Calculated properties

formula; symmetry; case; method; remark; result
TiKOSe; Pmm2; under biaxial strain of +1.5% in the (100) plane, other dimensions fixed; DFT-PBEsol; -; "density of states within about 0.2 eV of the Fermi level 0.542 states/eV per atom; mean Fermi velocity 1.964 10⁵ m/s; spin polarisation near the Fermi level 96.59 %; largest spin moment on one atom 0.573 μB; mean in-plane stress, positive in tension 1.494 GPa"
CuPt-ordered copper thiogallate; -; -; DFT-PBE; -; density of states within about 0.2 eV of the Fermi level 0.147 states/eV per atom
β-indium sesquiselenide; R-3m; -; PBE+D3(BJ); -; density of states within about 0.2 eV of the Fermi level 0.102 states/eV per atom
Ti2MoNbSi4; Pmm2; -; DFT-PBE; -; density of states within about 0.2 eV of the Fermi level 0.490 states/eV per atom
PtIrSi2; P21/m; -0.75% biaxial strain parallel to (100); DFT-PBEsol; -; "density of states within about 0.2 eV of the Fermi level 0.135 states/eV per atom; energy relative to the unstrained cell 2.171 meV/atom; mean in-plane stress, positive in tension -3.188 GPa"
1T-platinum(IV) selenide; -; -; r2SCAN+rVV10; doubtful: it relaxed to a cell whose proportions differ from the given one's by over 8%; density of states within about 0.2 eV of the Fermi level 0.109 states/eV per atom
Mg2TlCd; F-43m; -; DFT-PBE; -; density of states within about 0.2 eV of the Fermi level 0.497 states/eV per atom
rock-salt indium(II) telluride; -; at a pressure of 1 GPa; WC; -; "density of states within about 0.2 eV of the Fermi level 0.472 states/eV per atom; mean Fermi velocity 9.905 10⁵ m/s"